Simulation summary

monoclinic Mg1 Pb3 Se5 Sn1 [Cm] was studied in SCAN+rVV10 (remark: doubtful: it includes the strain energy of another functional's geometry), where its energy of mixing from MgPb4Se5 and MgSn4Se5 in the C2/m structure equals -1.963 meV/atom.